DFT results

[HSE06] ordered crystalline GaInO4Zn (P2/m), interstitial vanadium diffusion, q=+2, unpaired electrons: 3 (remark: In r2SCAN a form with the displaced host atom further from the guest, or the host further rearranged, lies up to 0.3 eV below the lowest compact form; At the lowest form or the saddle a carrier is only weakly bound, and spreads over much of the supercell): migration barrier (along [0 1 0]) = 0.99 eV
[HSE06 on a learned potential's paths] ordered Ga0.5Al0.5N (P3m1), Al vacancy hopping, ion charge: 3, path: the easiest: migration barrier = 2.39 eV
[RPA+ on HSE06's orbitals] SiC, K migration by the interstitial mechanism, 3C, charge +1, unpaired electrons: 2 (remark: If the spin changes on the way, to 0 unpaired electrons, the barrier in r2SCAN could be as low as 1.42 eV; If the spin changes on the way, to 0 unpaired electrons, the barrier in HSE06 could be as low as 1.24 eV; The program warned of gap_may_close; this method missed its lab check): migration barrier (in all three dimensions) = 1.60 eV
[CCSD(T) embedded in RPA+] GaP, interstitial C (C_i) diffusion, q=0 (remark: The region's orbitals weren't clearly set apart from the rest in both structures, so the two regions may not be alike): migration barrier (in all three dimensions) = 0.77 eV
[RPA+ on HSE06's orbitals] Si2N2O, Fe migration by the interstitial mechanism, orthorhombic, charge +2, unpaired electrons: 4 (remark: this method missed its lab check): migration barrier (along [0 0 1]) = 0.74 eV
[RPA+ on HSE06's orbitals] rhombohedral AlLaO3, interstitial H (H_i) diffusion, q=+1 (remark: this method missed its lab check): migration barrier (in all three dimensions) = 0.21 eV
[RPA+ on r2SCAN's orbitals] α-quartz GeO2, V_O-mediated F_O diffusion, q=+3 (remark: The guest and the vacancy have formal charges of one sign, so they may repel, and be kept together only by the definition; In r2SCAN a form with the empty site further from the guest, or the host further rearranged, lies up to 0.2 eV below the lowest compact form; this method missed its lab check): migration barrier (along [0 0 1]) = 2.40 eV
[RPA+ on r2SCAN's orbitals] ordered ferroelectric Hf0.5Zr0.5O2, interstitial F (F_i) diffusion, q=-1 (remark: this method missed its lab check): migration barrier (along [0 0 1]) = 0.82 eV
[HSE06] monoclinic O2Zr (P21/c), interstitial H (H_i) diffusion, q=+1: migration barrier (within the (1 0 0) plane) = 0.47 eV
[RPA+ on r2SCAN's orbitals] β-N4Si3, interstitial Ag (Ag_i) diffusion, q=0, unpaired electrons: 1 (remark: The program warned of lost_moment; this method missed its lab check): migration barrier (along [0 0 1]) = 0.05 eV
[HSE06 on a learned potential's paths] wurtz-stannite Cu2MgS4Si, Cu vacancy hopping, ion charge: 1, path: the easiest: migration barrier = 0.82 eV
[HSE06] SeZn, interstitial Mo (Mo_i) diffusion, q=+3, unpaired electrons: 3: migration barrier (in all three dimensions) = 1.56 eV
[RPA+ on r2SCAN's orbitals] BN, He migration by the interstitial mechanism, zinc-blende, charge 0 (remark: this method missed its lab check): migration barrier (in all three dimensions) = 2.39 eV
[r²SCAN] bixbyite In2O3 (Ia-3), interstitial Na (Na_i) diffusion, q=+1: migration barrier (in all three dimensions) = 1.23 eV
[RPA+ on HSE06's orbitals] bixbyite O3Y2, interstitial C (C_i) diffusion, q=-2 (remark: this method missed its lab check): migration barrier (along [0 1 0]) = 1.43 eV
[r²SCAN] β-Ga2O3, interstitial Mo (Mo_i) diffusion, q=+4, unpaired electrons: 2 (remark: r2SCAN's barrier changed by +0.31 eV from the smaller supercell to the larger, so it may not be converged in the cell's size; In r2SCAN a form with the displaced host atom further from the guest, or the host further rearranged, lies up to 0.3 eV below the lowest compact form; this method missed its lab check): migration barrier (along [0 0 1]) = 1.30 eV
[HSE06 on a learned potential's paths] MoO12Y6 (R-3), O vacancy hopping, ion charge: -2, path: the easiest (remark: In the semilocal functional, the barrier in all three directions came out 0.07 eV below that of the easiest path, which can't be so. The two calculations differ in their size corrections or in the hops that they took to DFT, and both are that unsure. HSE06's barrier rests on the same search, and may be as unsure): migration barrier = 0.77 eV
[r2SCAN+rVV10 on a learned potential's paths] InS3Sb (Pnma), interstitial In (In_i) diffusion, ion charge: 3, path: the easiest: migration barrier = 0.40 eV
[HSE06 on a learned potential's paths] BCaO4Sc (Pnma), interstitial Ca (Ca_i) diffusion, ion charge: 2, path: the easiest: migration barrier = 0.43 eV
[HSE06 on a learned potential's paths] weberite (AlF7MgNa2), F vacancy hopping, ion charge: -1, path: the easiest: migration barrier = 0.40 eV
[RPA+ on r2SCAN's orbitals] HfO2, Co migration by the interstitial mechanism, polar orthorhombic, charge +3 (remark: At the highest saddle the closed shell isn't the lowest electronic state; If the spin changes on the way, to 4 unpaired electrons, the barrier in r2SCAN could be as low as 2.86 eV; If the spin changes on the way, to 4 unpaired electrons, the barrier in HSE06 could be as low as 2.84 eV; If the spin changes on the way, to 2 unpaired electrons, the barrier in r2SCAN in the smaller cell could be as low as 3.11 eV; this method missed its lab check): migration barrier (along [0 0 1]) = 3.47 eV
[r²SCAN] GaN, interstitial W (W_i) diffusion, q=+2, unpaired electrons: 2: migration barrier (within the (0 0 1) plane) = 1.07 eV, upper bound on the migration barrier (in all three dimensions) = 1.53 eV
[HSE06] Si, Na migration by the interstitial mechanism, diamond-cubic, charge +1: migration barrier (in all three dimensions) = 1.18 eV
[HSE06] orthorhombic F3Y, interstitial Cu (Cu_i) diffusion, q=+1 (remark: this method missed its lab check): migration barrier (along [0 1 0]) = 0.71 eV